Simulation summary

Within r2SCAN, B on Si's site next to interstitial O in 4H-SiC (space group P63mc) (in its lowest form at each charge) (remark: not checked against measurements) is found to have a minimum principal component of the elastic dipole tensor for q = 0 (positive = expansive) of -3.6 eV, a middle principal value of the elastic dipole tensor Pij at q = 0 (positive = expands the crystal) of 8.4 eV and a largest principal value of the elastic dipole tensor in charge state 0 (positive for lattice expansion) of 19.4 eV. F on O's site in amorphous In-Ga-Zn oxide (In:Ga:Zn = 10:1:1) (at an O site originally bonded to In at 2.01 Å, In at 2.12 Å, In at 2.14 Å) was studied in HSE06 (remark: a learned potential made the glass; not checked against measurements; one site in one model), where its O-vacancy filling reaction energy vs. ½F2 (q_empty = 0, q_filled = +1, EF at CBM, favorable below zero) equals -4.02 eV and its O-vacancy filling reaction energy vs. ½F2 (q_empty = +2, q_filled = +1, EF at CBM, favorable below zero) equals -4.31 eV. a single Co adatom on bare α-quartz SiO2(0001), closed by siloxane bridges was studied in transition-state theory on rev-vdW-DF2 with r2SCAN+rVV10's prefactor (remark: the same calculation in r2SCAN+rVV10 missed its lab check on barriers; the search for paths was incomplete; a saddle lies slightly off the traced path), where its jump rate per path in the next-easiest direction after the easiest at 25 °C equals 1.5e+11 s⁻¹. The 15 O atoms (those within 4 Å of the defect) at an O vacancy holding two H (charge 0; as two H on metals; the missing O was bonded to 1 In and 3 Zn; nearest metals Zn at 1.9 Å, In at 2.0 Å, Zn at 2.1 Å, Zn at 2.9 Å and Zn at 3.1 Å) in reduced-density amorphous InGaZnO4 (ρ = 4.75 g cm⁻³) was studied in r2SCAN (remark: not checked against measurements; a learned potential made the glass), where its mean O 1s binding energy shift in the initial-state approximation, relative to the same atoms without the defect equals -0.06 eV. Within rev-vdW-DF2, Al(CH3)2* → Al(CH3)* + CH3* on Mo(321) (remark: this method missed its lab check) is found to have a barrier height from the adsorbed reactant to the transition state of 0.05 eV. the reaction Ru(acac)3* + O* → Ru(acac)2* + CH3C(O)2CHC(CH3)O* on Ru(10-11) (acac: acetylacetonate) was studied in rev-vdW-DF2 (remark: this method missed its lab check; close to its periodic image, so may depend on the cell's size; the barrier may be far too high, as the path may not begin at the reactant's lowest pose; only an estimate, as no saddle converged), where its activation barrier with respect to the separately adsorbed reactants equals 2.46 eV. Within r2SCAN + SOC, NbPd2 (space group Immm) (r2SCAN structure, axes a < b < c) is found to have a resistivity–mean free path product for transport along a, constant-λ approximation of 6.10 ×10⁻¹⁶ Ω m², a (ρ₀λ)_b, constant mean free path of 8.02 ×10⁻¹⁶ Ω m², a ρλ along the c axis at constant λ of 15.7 ×10⁻¹⁶ Ω m² and a ρ·λ (constant-MFP model, with ρ taken as 3/Tr σ) of 8.51 ×10⁻¹⁶ Ω m². Within r2SCAN-D4/SMD//B3LYP-D4 with no outer waters, the aqueous conversion of [YF2(H2O)6]⁺ (dodecahedral, singlet) to [YF2(H2O)5]⁺ (pentagonal bipyramidal, singlet) (water gained or lost referenced to the liquid) (remark: not checked against measurements) is found to have a standard-state Gibbs free energy change (25 °C) of 2.3 kJ mol⁻¹. Within transition-state theory on RPBE//r2SCAN+rVV10, the reaction N-H* + N-SiH3* → (N)2SiH2* + H2 (later ligand exchange; following N-H* + SiH3(NiPr2) → N-SiH3* + HNiPr2; the grafted Si is bonded to one NH of the surface) on β-Si3N4(0001) with 6.0 NH2 and 6.0 NH per nm² (1.50 nm² cell) (remark: r2SCAN+rVV10 missed its lab check on barriers) is found to have a log₁₀ of the first-order rate constant for barrier crossing at 100 °C, in s⁻¹ of -21.0, a log₁₀ of the first-order rate constant for barrier crossing at 200 °C, in s⁻¹ of -14.2, a log₁₀ of the first-order rate constant for barrier crossing at 300 °C, in s⁻¹ of -9.7 and a log₁₀ of the first-order rate constant for barrier crossing at 400 °C, in s⁻¹ of -6.6. the product complex for the gas-phase abstraction reaction AlF3 + H → AlF2 + HF (doublet state) was studied in ωB97X-D3(BJ), where its length of the Al–F bond that is cleaved in the reaction equals 2.12 Å, its Al–F Mayer BO (bond cleaved in the reaction) equals 0.31, its separation of the hydrogen and fluorine atoms between which the reaction forms a bond equals 0.95 Å and its Mayer bond index of the H-F bond that the reaction creates equals 0.88. Zr3As2 (space group Pnma) (structure optimized with r2SCAN, axes chosen so that a > c > b) was studied in HSE06 + Boltzmann transport with a constant mean free path (remark: not checked against measurements), where its transverse ordinary magnetoresistance Δρ/ρ0 (three-axis mean, B × mean free path = 100 T·nm) equals 5.1 %, its transverse ordinary magnetoresistance Δρ/ρ0 (three-axis mean, B × mean free path = 1000 T·nm) equals 100 %, its relative resistivity change from orbital motion in a longitudinal magnetic field, averaged over three axes at Bℓ = 100 T nm equals 2.1 % and its relative resistivity change from orbital motion in a longitudinal magnetic field, averaged over three axes at Bℓ = 1000 T nm equals 27 %. the gas-phase dissociation ZrH → Zr + H was studied in PBE0-D3(BJ)//ωB97X-D3(BJ) (remark: not checked against measurements; a ground state's spin is unsure; an atom's spin-orbit lowering may be too small), where its bond strength (BDE, 0 K) equals 2.81 eV.